{"compound": "Ir3Co4", "space_group": "R3m", "system": "+2% uniaxial strain along [1-100], other dimensions held", "method": "HSEsol", "net spin moment [Bohr magnetons per atom]": 1.23}
{"compound": "AgInSb", "space_group": "I4mm", "method": "DFT (r2SCAN)", "formation energy from the elements [eV per atom]": 0.15}
{"compound": "Na4K2I5Cl", "space_group": "C2/m", "method": "DFT (r2SCAN)", "directionally averaged hole effective mass (harmonic mean) [m_e]": 0.994}
{"compound": "AuCuPdSn", "space_group": "Ama2", "method": "DFT (r2SCAN)", "remark": "doubtful: two programs disagree under PBEsol", "refractive index at a wavelength of 193 nm": 1.434}